Simulation summary

| compound | system | theory | remark | result |
|---|---|---|---|---|
| initially bare Si(100), with buckled dimers (p(2×2)), after adsorbing 1.7 Br per nm² | reaction HBr(g) → Br(surface) + 1/2 H2(g), 1.18 nm² cell | r2SCAN+rVV10 | this method missed its lab check on metals | average reaction energy from zero to this coverage -1.94 eV |
| amorphous Si$_3$N$_4$ with NH$_2$ and NH (rearranged, 1.7 NH$_2$/nm² replaced by F) | reaction NH2(surface) + HF(g) → F(surface) + NH3(g), A = 1.16 nm² per surface cell | rev-vdW-DF2//r2SCAN+rVV10 | not checked against measurements; its edge-sharing tetrahedra may be unusually reactive; one patch of a glass that a learned potential made | average reaction energy from zero to this coverage -0.95 eV; mean energy of reaction for raising the coverage from 0.9 per nm² to this value -0.89 eV |
| (111)-oriented bixbyite In$_2$O$_3$ with 6.8 oxygen atoms per nm² of its clean surface exchanged for chlorine at 2 Cl per O | reaction O(surface) + Cl2(g) → 2 Cl(surface) + 1/2 O2(g), A = 1.78 nm² per surface cell | RPBE//r2SCAN+rVV10 | not checked against measurements; a rebuilt layer, which a real surface needn't reach | average reaction energy from zero to this coverage -0.50 eV |
| (10$\bar{1}$0)-oriented wurtzite ZnO with H adsorbed on its bare surface to an areal density of 8.9 nm⁻² | reaction 1/2 H2(g) → H(surface), A = 1.34 nm² per surface cell | r2SCAN+rVV10 | not checked against measurements | average reaction energy from zero to this coverage -0.32 eV; mean energy of reaction for raising the coverage from 6.0 per nm² to this value -0.48 eV |
| Al(111) slab, initially bare, with Cl surface coverage of 4.8 atoms per square nanometre | reaction Cl(g) → Cl(surface), A = 0.83 nm² per surface cell | r2SCAN+rVV10 | this method missed its lab check; a rebuilt layer, which a real surface needn't reach | average reaction energy from zero to this coverage -3.58 eV |
| rearranged form of bare monoclinic HfO2(001), after replacing 5.7 O per nm² by 2 Br each | reaction O(surface) + 2 HBr(g) → 2 Br(surface) + H2O(g), 1.05 nm² cell | rev-vdW-DF2//r2SCAN+rVV10 | not checked against measurements; a rebuilt layer, which a real surface needn't reach | average reaction energy from zero to this coverage -1.06 eV; mean energy of reaction for raising the coverage from 2.8 per nm² to this value -0.46 eV |
| rearranged F-containing amorphous Al$_2$O$_3$ after replacement of 2.7 O/nm² with 2 F each | reaction O(surface) + 2 HF(g) → 2 F(surface) + H2O(g), A = 1.11 nm² per surface cell | r2SCAN+rVV10 | not checked against measurements; one patch of a glass that a learned potential made | average reaction energy from zero to this coverage -1.71 eV; mean energy of reaction for raising the coverage from 1.8 per nm² to this value -1.87 eV |
| cubic TaN(100) + 15.6 Cl/nm² (adsorbed on the bare surface) | reaction Cl(g) → Cl(surface), A = 0.77 nm² per surface cell | r2SCAN+rVV10 | not checked against measurements; a rebuilt layer, which a real surface needn't reach; r2SCAN+rVV10's magnetism here may be an artefact; the slab may be too thin; the starting surface has a lower form | average reaction energy from zero to this coverage -3.72 eV |